| Formula | Symmetry | Method | Remark | Energy of mixing from Pt3PdNi2Si6 and Pt3PdCo2Si6 in the Pmm2 structure [meV/atom] |
|---|---|---|---|---|
| Pt₃PdCoNiSi₆ | Pm | DFT-PBEsol | doubtful | -17.82 |